DFT results

When a surface Hf atom (bonded to 6 O, and to O of the adsorbate; 1.8 Å below the adsorbate-free surface's top heavy atom; one of 2 alike) beside reacted EtCOOH (split into C3H5O2 (on Hf) and H (on O)) on hydroxylated (-111) face of monoclinic-phase HfO$_2$ bearing 2.3 terminal and 2.3 bridging OH groups per square nanometer (coverage 0.76 per nm²) is calculated with r²SCAN ΔSCF on r²SCAN+rVV10 geometries (remark: its lab check passed, but had no case like this; other products may be lower; less sure for a transition metal in a compound), the Hf 4f7/2 BE shift from the substrate signal is 0.12 eV, the Hf 4f7/2 initial-state shift vs. the substrate line is 0.05 eV and the Hf 4f7/2 XPS shift due to final-state effects, measured from the substrate's own peak is 0.07 eV.